Calculated properties

methylated amorphous SiO2 (a model of SiOCH), with 2.8 Si-CH3 and 1.4 OH per nm², reaction O-H* + Ru(PhEt)(Et-chd) → O-Ru(PhEt)(Et-chd·H)* (Ru(PhEt)(Et-chd) = (1-ethyl-1,4-cyclohexadiene)(ethylbenzene)ruthenium), 1.45 nm² cell; r²SCAN+rVV10 (remark: one patch of a glass that a learned potential made; the slab may have a lower form); H-C distance at the transition state (a bond that the reaction forms): 1.14 Å; Ru-O distance at the transition state (a bond that the reaction forms): 2.80 Å; O-H distance at the transition state (a bond that the reaction breaks): 2.00 Å; lower bound on the transition state's imaginary frequency: 134 cm-1
Cu native-oxide surrogate, Cu2O(100) with 5.6 bridging OH per square nanometer, reaction O-H* + RuCp2 → O-Ru(C5H5)* + CpH (RuCp2 = bis(cyclopentadienyl)ruthenium), simulation cell cross-section 1.43 nm²; r²SCAN+rVV10; H-C distance at the transition state (a bond that the reaction forms): 1.32 Å; Ru-O distance at the transition state (a bond that the reaction forms): 2.23 Å; O-H distance at the transition state (a bond that the reaction breaks): 1.27 Å; lower bound on the transition state's imaginary frequency: 1087 cm-1